Q: What does r2SCAN+rVV10 give for Ba2SnSb2 (Cmc2_1, no. 36)?
A: The distance to the next valence band is 0.44 eV.

Task: estimate the DFT (r2SCAN) result for MgRhSi3 (Imm2, no. 44).
Answer: nearest neighbours (Rh–Si) 2.37 Å and nearest neighbours (Mg–Rh) 2.89 Å

Task: estimate the DFT (r2SCAN) result for L21 Ni2FeAl.
Answer: reflectance (450 nm) 60 %, reflectance (550 nm) 52 %, reflectance (633 nm) 50 % and reflectance (650 nm) 49 %

Task: estimate the DFT (r2SCAN) result for WMn3B4 (Pm, no. 6).
Answer: net spin moment (with spin-orbit coupling) 7.18 μB per formula unit

Q: What does DFT (r2SCAN) give for U2Np3NbN6 (C2/m, no. 12)?
A: The sizes of spin moments (with spin-orbit coupling, U) is 0.32 μB, the sizes of spin moments (with spin-orbit coupling, Np) is 2.68 μB, the sizes of spin moments (with spin-orbit coupling, Nb) is 0.17 μB and the net spin moment (with spin-orbit coupling) is 10.16 μB per formula unit.

Q: What does DFT (r2SCAN) give for La2Ga2Sn (P4/mbm)?
A: The volume is 26 Å³ per atom.

Task: estimate the DFT (r2SCAN) result for NH4AlBP2O8(OH) (P2_1/c, no. 14).
Answer: hole mass (along c) 1.5 m_e

Q: What does r2SCAN+rVV10 give for Y6BiSb2Te3 (C2/m, no. 12)?
A: The interband ε2 (3 eV) is 8.6 and the interband ε2 (5 eV) is 10.

Task: estimate the DFT (r2SCAN) result for Sc4NTe3 (Cmmm, no. 65).
Answer: shear modulus 44.6 GPa, Young's modulus 112 GPa, Poisson ratio 0.26, density 5.49 g/cm³, hydrostatic bulk modulus 76.4 GPa and universal anisotropy index 0.61

Task: estimate the DFT (r2SCAN) result for Sc11Fe4Ga9 (Cmmm, no. 65).
Answer: electrons per atom (filled shells, Sc 3d) 1.9, band centre from the Fermi level (filled shells, Sc 3d) -1.71 eV, electrons per atom (filled shells, Fe 3d) 6.9, band centre from the Fermi level (filled shells, Fe 3d) -1.73 eV, electrons per atom (filled shells, Ga 4s) 1.2 and band centre from the Fermi level (filled shells, Ga 4s) -6.54 eV

Task: estimate the DFT (r2SCAN) result for LaAsS (Pnma, no. 62).
Answer: electron density of states mass 1.1 m_e, effective density of conduction states at 300 K 2.8e+19 per cm³, distance to the next conduction band 0.00 eV, hole mass 0.48 m_e, hole density of states mass 1.3 m_e and effective density of valence states at 300 K 3.7e+19 per cm³

Task: estimate the r2SCAN+rVV10 result for PtIn2I8 (C2/m).
Answer: energy of formation -0.4 eV per atom

Task: estimate the DFT (r2SCAN) result for Y2Ni2In (P4/mbm, no. 127).
Answer: states at the Fermi level per eV per atom of its element (Y 4d) 0.56, states at the Fermi level per eV per atom of its element (Ni 3d) 0.45, states at the Fermi level per eV per atom of its element (In 5s) 0.033 and states at the Fermi level per eV per atom of its element (In 5p) 0.66

Task: estimate the DFT (r2SCAN) result for Zr8C3O2 (C2/m) (remark: metallic, and in good metals electrons carry most of the heat).
Answer: electronic thermal conductivity by Wiedemann Franz at 300 K 8.1 W/(m K), bulk over shear modulus 1.80, longitudinal sound speed 6.69 km/s, transverse sound speed 3.78 km/s, mean sound speed 4.20 km/s, Debye temperature 503 K and minimum lattice thermal conductivity 1.3 W/(m K)

Task: estimate the DFT (r2SCAN) result for ScCoH3 (Cmcm).
Answer: field gradient Vzz (Sc) -1.76 ×10²¹ V/m², field gradient's asymmetry (Sc) 0.38, quadrupole coupling size (Sc) 9.36 MHz, highest NQR line (Sc) 1.98 MHz, field gradient Vzz (Co) 2.25 ×10²¹ V/m² and field gradient's asymmetry (Co) 0.57

Q: What does r2SCAN+rVV10 give for LaRhSb (I4_1md, no. 109)?
A: The energy of formation is -1.1 eV per atom.

Task: estimate the DFT (r2SCAN) result for BaCuAsF (P4/nmm, no. 129) (remark: metallic, and in good metals electrons carry most of the heat).
Answer: bulk over shear modulus 1.99, longitudinal sound speed 4.16 km/s, transverse sound speed 2.28 km/s, mean sound speed 2.54 km/s, Debye temperature 277 K and minimum lattice thermal conductivity 0.65 W/(m K)

Q: What does DFT (r2SCAN) give for Ca3Sc2ZrAs6 (C2/m, no. 12)?
A: The mean interband ε2 from 800 to 2500 nm is 14.

Q: What does DFT (r2SCAN) give for Rb3AgMo2O8 (P-3m1, no. 164)?
A: The electron density of states mass is 13 m_e, the effective density of conduction states at 300 K is 1.2e+21 per cm³, the distance to the next conduction band is 0.00 eV, the hole mass is 24 m_e, the hole density of states mass is 19 m_e and the effective density of valence states at 300 K is 2.1e+21 per cm³.

Q: What does GW (G0W0@r2SCAN) give for GaVO4 (C2/m, no. 12)?
A: The calculated band gap is 4.0 eV.

Task: estimate the DFT (r2SCAN) result for DyPaMoO6 (P42nm).
Answer: volume 14 Å³ per atom

Q: What does r2SCAN+rVV10 give for Fr2NaSb (P63/mmc)?
A: The energy of formation is -0.5 eV per atom.

Q: What does r2SCAN+rVV10 give for GdBiO2Br2 (P4mm, no. 99)?
A: The quadrupole coupling size (Bi) is 120 MHz, the highest NQR line (Bi) is 19.9 MHz, the field gradient Vzz (O) is -3.90 ×10²¹ V/m², the field gradient's asymmetry (O) is 0.90, the quadrupole coupling size (O) is 2.42 MHz and the highest NQR line (O) is 0.650 MHz.

Task: estimate the r2SCAN+rVV10 shifted to the HSE06 gap result for OsCl4 (Cmmm, no. 65).
Answer: calculated onset above band gap 0.23 eV, onset of direct absorption at 10 per μm 2.57 eV, direct absorption at 589 nm 0.039 per μm and efficiency of an ideal solar cell 0.5 μm thick by direct absorption 15.9 %